Simulation summary

Crystal  System  Theory  Result
aqueous [Ir(OH)6]³⁻ ion  singlet with an octahedral ligand arrangement  B3LYP-D4/C-PCM with no outer waters  r(Ir-OH) 2.092 Å
[Ir(OH)(H2O)5]²⁺ in aqueous solution  singlet with an octahedral ligand arrangement  B3LYP-D4/C-PCM with no outer waters  r(Ir-OH) 1.996 Å; min. Ir–water bond length 2.063 Å; longest Ir–water bond distance 2.134 Å